According to DFT-LDA, the neutral Ti_{Mo} defect in La₂TiMoN₄ (P6̄m2) (32-site supercell, all Δμ = 0 relative to the elemental phases) (remark: doubtful: it includes the strain energy of another functional's geometry) has a ΔEf of -2.19 eV.